Calculated properties

According to PBEsol with the coupling to phonons, CaRhSi2 (Cmcm) has a Sommerfeld coefficient of 7.24 mJ/(mol K²).
At the the Wannier-Mott model (on r²SCAN's masses and permittivity) level, spinel HgAl2S4 shows a Wannier-Mott exciton radius of 34.1 angstrom and an exciton binding energy in the hydrogenic Wannier model of 0.031 eV.
At the r²SCAN+rVV10 level, KH2BrCl2 (Imm2, #44) shows a ΔE_f of -1.08 eV/atom.
At the r2SCAN level, yttrium aluminum germanide (YAlGe) (Cmcm, #63) shows a ΔE_f of -0.73 eV/atom.